First-principles data

Calculations on Pd randomly substituted for Rh in rhodium (Fm3̄m) (5.8 defects per 100 lattice sites) with r2SCAN on PBEsol geometries yield a density of states at the Fermi level of 1.2 states/(eV atom).
With DFT-PBEsol, we obtain for randomly placed Hf atoms on Ta sites in Ta (Im-3m) (3.0 per 100 lattice sites) a density of states at the Fermi level of 1.2 states/(eV atom).
With RPBE on rescaled r2SCAN geometries, we obtain for a suspended (100)-oriented film, 0.45 nm in thickness, of OsAl (Pm3̄m) (3 atomic layers, symmetric Al termination) (remark: the relaxation wasn't fully converged) a density of states at the Fermi level of 0.492 states/(eV atom).
With PBEsol on rescaled r2SCAN geometries, we obtain for a freestanding [100]-oriented nanowire, 1.52 nm in diameter, of ScAl (Pm3̄m) (32 atoms/cell, cell formula Al₁₆Sc₁₆) a density of states at the Fermi level of 0.662 states/(eV atom).
Calculations on a suspended (110)-oriented film, 1.12 nm in thickness, of tungsten (Im3̄m) (slab of 5 atomic layers, ordered N adlayer (7 atoms/nm²) on the top surface) with PBEsol on rescaled r2SCAN geometries yield a density of states at the Fermi level (per atom of the conductor) of 0.604 states/(eV atom).
Calculations on Lu randomly substituted for Si in lutetium monosilicide (Cmcm) (12% of Si sites, equivalent to 6.2 per 100 total lattice sites) with DFT-PBEsol (remark: many defects may have changed form on relaxing; a cell changed shape, which a film might not allow) yield a density of states at the Fermi level of 0.59 states/(eV atom).
Calculations on a suspended (112̄0)-oriented film, 0.41 nm in thickness, of Cu₂Al₃ (P3̄m1) (number of atomic layers N = 2) with DFT (r2SCAN) yield a density of states at the Fermi level of 0.291 states/(eV atom).
With r2SCAN on PBEsol geometries, we obtain for Sn randomly substituted for Si in cobalt disilicide (Fm3̄m) (18% of Si sites, equivalent to 12.1 per 100 total lattice sites) a density of states at the Fermi level of 0.34 states/(eV atom).
With DFT (r2SCAN), we obtain for a suspended (101)-oriented film, 3.09 nm in thickness, of Os₂Al₃ (I4/mmm) (51 atomic layers, symmetric Al termination, as-cut d_12 = 0.59 Å to the subsurface Al layer) (remark: magnetic here, unlike the bulk, perhaps spuriously; functionals differ widely on its moments) a density of states at the Fermi level of 0.259 states/(eV atom).
With DFT (r2SCAN), we obtain for a free-standing 0.8 nm thick (100) film of CuAl2 (I4/mcm) (8 atomic layers, both faces Al-terminated and cut 1.09 Å above the next Al layer, with 3.5 H atoms/nm² adsorbed in an ordered layer on the top face) a density of states at the Fermi level (per atom of the conductor) of 0.338 states/(eV atom).
Calculations on a freestanding [21̄1̄0]-oriented nanowire, 0.46 nm in diameter, of Ni₂Al₃ (P3̄m1) (5 atoms/cell, cell formula Al₃Ni₂) with PBEsol on rescaled r2SCAN geometries yield a density of states at the Fermi level of 0.397 states/(eV atom).
Calculations on a suspended (110)-oriented film, 1.13 nm in thickness, of zirconium nitride (Fm3̄m) (number of atomic layers N = 7) with DFT (r2SCAN) (remark: magnetic here, unlike the bulk, perhaps spuriously) yield a density of states at the Fermi level of 0.387 states/(eV atom).
Calculations on a free-standing 1.62 nm thick (10-10) film of NbSi2 (P6222) (23 atomic layers, both faces Si-terminated and cut 0.66 Å above the next Si layer) with DFT (r2SCAN) yield a density of states at the Fermi level of 0.494 states/(eV atom).
With DFT-PBEsol, we obtain for antisite mixing between the sublattices of dicobalt silicide (Pnma) (long-range order parameter S = 0.74 (S = 1 fully ordered, S = 0 fully random), ferromagnetic starting moments) (remark: any ferromagnetism of this host is weak, and may not be real) a density of states at the Fermi level of 0.82 states/(eV atom) and an energy above the perfect crystal of 0.135 eV/atom.
With r2SCAN on PBEsol geometries, we obtain for Cu randomly substituted for Ni in nickel monosilicide (Pnma) (12% of Ni sites, equivalent to 6.2 per 100 total lattice sites) a density of states at the Fermi level of 0.28 states/(eV atom).
Calculations on a suspended (001)-oriented film, 0.61 nm in thickness, of palladium monosilicide (Pnma) (8 atomic planes, both surfaces ending in Si 0.73 Å above the adjacent Pd plane as cut) with PBEsol + non-self-consistent spin-orbit coupling on rescaled r2SCAN geometries yield a density of states at the Fermi level of 0.433 states/(eV atom).